First-principles data

When Y₂Al₃GaN₆ (yttrium aluminum gallium nitride) (space group P4mm) (at 5 GPa) is calculated with DFT-r2SCAN, the electronic density of states near the Fermi level (within about 0.4 eV) is 0.049 states/eV per atom.

When ZrMnNi2 (space group Pmmm) is calculated with DFT-PBEsol (remark: not the ground state), the electronic density of states near the Fermi level (within about 0.4 eV) is 0.998 states/eV per atom and the largest on-site spin moment is 2.515 μB.